DFT results

Q: What does strained cells' stresses (r2SCAN+rVV10) give for SnGe4Te4Se (R3m, #160) (temperature: 600, bands: hse06, carriers: holes, doping: 19)?
A: The longitudinal modulus, as AMSET was given it is 73 GPa.

Task: estimate the r2SCAN, quasi-harmonic to first order result for LaB6 (Pm-3m, #221).
Answer: mean linear thermal expansion at 300 K by r2SCAN 5.2 10⁻⁶/K, mean linear thermal expansion from 300 to 1000 K by r2SCAN 7.3 10⁻⁶/K, mean Grüneisen parameter at 300 K by r2SCAN 1.24 and thermal pressure coefficient at 300 K by r2SCAN 2.73 MPa/K
When it is measured, the linear thermal expansion coefficient is 6.4 10⁻⁶/K (293 to 1073 K).

Q: What does AMSET without the carriers' screening of phonons (r2SCAN's bands fitted to HSE06's, with spin-orbit coupling) give for Y4Al4O11 (P1)?
A: The mobility of electrons at 900 K by AMSET is 1 cm²/(V s), the peak power factor with electrons at 900 K by AMSET is 1.5 μW/(cm K²), the Seebeck coefficient with 10¹⁹ electrons per cm³ at 900 K by AMSET is -513 μV/K, the peak figure of merit with electrons at 900 K for an assumed lattice is 0.13, the mobility of electrons at 900 K by AMSET along the second-best axis is 1 cm²/(V s) and the rate at which polar phonons scatter electrons in the pure crystal at 900 K is 823.7 per ps.

Q: What does full matrix elements in PBEsol, on HSE06's bands give for BaO3 (P-421m, #113) (carriers: electrons)?
A: The electron mobility from full matrix elements is 10 cm²/(V s).